DFT results

We ran r2SCAN on RuSi (#62) and found that its plasma frequency ω$_p$ is 3.45 eV, its Fermi velocity v$_F$ (rms) is 3.11 ×10⁵ m/s, its ρλ is 13.9 ×10⁻¹⁶ Ω m², its minimum plasma frequency is 3.32 eV, its Drude plasma energy (maximum over directions) is 3.60 eV and its ρ × λ (best axis) is 13.0 ×10⁻¹⁶ Ω m².
When PtCu$_5$Zn$_6$ (#65) is calculated with r2SCAN, the plasma frequency ω$_p$ is 7.59 eV, the Fermi velocity v$_F$ (rms) is 10.6 ×10⁵ m/s, the ρλ is 9.26 ×10⁻¹⁶ Ω m², the minimum plasma frequency is 7.24 eV, the Drude plasma energy (maximum over directions) is 7.86 eV and the ρ × λ (best axis) is 8.52 ×10⁻¹⁶ Ω m².
We ran r2SCAN on CaNb2F11 (Ibam) and found that its plasma frequency ω$_p$ is 0.41 eV, its Fermi velocity v$_F$ (rms) is 1.23 ×10⁵ m/s, its ρλ is 378 ×10⁻¹⁶ Ω m², its minimum plasma frequency is 0.08 eV, its Drude plasma energy (maximum over directions) is 0.61 eV and its ρ × λ (best axis) is 178 ×10⁻¹⁶ Ω m².
We ran r2SCAN on Mo2AlSi3 (P4mm) and found that its plasma frequency ω$_p$ is 3.18 eV, its Fermi velocity v$_F$ (rms) is 3.52 ×10⁵ m/s, its ρλ is 18.0 ×10⁻¹⁶ Ω m², its minimum plasma frequency is 2.05 eV, its Drude plasma energy (maximum over directions) is 3.62 eV and its ρ × λ (best axis) is 14.3 ×10⁻¹⁶ Ω m².
When SrPdSb3 (Pbcm) is calculated with r²SCAN+rVV10, the plasma frequency ω$_p$ is 3.83 eV, the Fermi velocity v$_F$ (rms) is 5.79 ×10⁵ m/s, the ρλ is 22.7 ×10⁻¹⁶ Ω m², the minimum plasma frequency is 1.25 eV, the Drude plasma energy (maximum over directions) is 5.22 eV and the ρ × λ (best axis) is 14.2 ×10⁻¹⁶ Ω m².
When PtBe$_{12}$ (#139) is calculated with r2SCAN, the plasma frequency ω$_p$ is 4.21 eV, the Fermi velocity v$_F$ (rms) is 6.76 ×10⁵ m/s, the ρλ is 19.7 ×10⁻¹⁶ Ω m², the minimum plasma frequency is 3.67 eV, the Drude plasma energy (maximum over directions) is 5.11 eV and the ρ × λ (best axis) is 13.4 ×10⁻¹⁶ Ω m².
We ran r2SCAN on Ti$_6$SiTe$_2$ (#189) and found that its plasma frequency ω$_p$ is 1.44 eV, its Fermi velocity v$_F$ (rms) is 1.48 ×10⁵ m/s, its ρλ is 39.6 ×10⁻¹⁶ Ω m², its minimum plasma frequency is 1.25 eV, its Drude plasma energy (maximum over directions) is 1.77 eV and its ρ × λ (best axis) is 28.0 ×10⁻¹⁶ Ω m².
We ran r2SCAN on Y$_2$Rh$_5$Zn$_2$Sb (#127) and found that its plasma frequency ω$_p$ is 3.31 eV, its Fermi velocity v$_F$ (rms) is 3.97 ×10⁵ m/s, its ρλ is 19.6 ×10⁻¹⁶ Ω m², its minimum plasma frequency is 2.39 eV, its Drude plasma energy (maximum over directions) is 4.62 eV and its ρ × λ (best axis) is 11.2 ×10⁻¹⁶ Ω m².